crystal  system  functional  remark  N_contacts/A for Hf(film)–Si(electrode) [per nm²]  shortest Hf(film)–Si(electrode) distance [angstrom]  interatomic distance averaged over Hf(film)···Si(electrode) contacts [angstrom]
Pca2_1 Hf0.5Zr0.5O2(001) ferroelectric capacitor with Si-terminated CoSi2(001) electrodes under short-circuit boundary conditions  8 cation planes thick, ordered alloy, fluorite-type CoSi2 strained to fit the film, abrupt single-domain model, polarization counted from cubic fluorite, with 1/2 O added and 1/2 H added for each outermost cation at its top interface, polarized toward the top interface, at the interface that the polarization points away from  r2SCAN+rVV10  not checked against measurements; the electrode is strained by up to 5.1%; an electrode reconstructed  11.4  3.18  3.30